Simulation summary

CuPt-ordered Ga0.5Al0.5As in #160 by PBE+D3(BJ) → enthalpy of formation -0.36 eV atom⁻¹
HfTi2N3 in #139 by LAK → enthalpy of formation -1.82 eV atom⁻¹